DFT results

Tl on Si(111)
functional: r2SCAN with HSE06 band edges
n-type Schottky barrier height: 0.739 eV
p-type Schottky barrier height: 0.380 eV

VSi2 on AlSb(110)
functional: r2SCAN with HSE06 band edges
remark: this method failed a lab check: a barrier's change between two contacts on one III–V crystal; this method failed a lab check: a barrier's change between two nitrides or other such compounds on Si or Ge
n-type Schottky barrier height: 0.760 eV
p-type Schottky barrier height: 0.811 eV